DFT results

According to HSE12s, monoclinic PbHgCu2S3Se in Cm has a calculated VBM–CBM gap of 0.00 eV. According to OFR2, a neutral N vacancy (V_N) (next to 2 In, 3 Sc and 1 Y) in monoclinic InSc4YN6 in Pm (supercell size: 24 atoms) has a calculated width of the largest electronic gap close to E_F of 0.505 eV and a calculated energy gap between occupied and unoccupied states of 0.000 eV. According to HISS, the (11-20) surface of Ba4N2HBr in R-3m (6.0 Å film) has an E_vac − E_VBM of 2.84 eV. According to MS-B86bl, a neutral Sb vacancy (site 3 of 3) in In6P2AsSb3 in Pmm2 (24-atom cell, from the pure elements) (remark: doubtful: it includes the strain energy of another functional's geometry) has an energy of formation of 1.79 eV.